First-principles data

With r²SCAN on PBEsol geometries, we obtain for magnesium atoms randomly occupying ruthenium lattice sites in ruthenium monoaluminide (Pm-3m, #221) (c = 2.8/100 per lattice site, or 6% relative to Ru sites only) a density of states at the Fermi level of 0.70 states/(eV atom).